| formula | method | room-temperature resistivity [μΩ·cm] |
|---|---|---|
| Ni3Sn-type MoRh3 | DFT-PBEsol | 17.7 |